Calculated properties

crystal  symmetry  functional  remark  mixing enthalpy with respect to P-3m1 LiRhS2 and P-3m1 CuRhS2 [meV per atom]
Rh3Cu2LiS6  R-3  DFT-r2SCAN  doubtful: the cell and its end members may not have kept one structure  2.555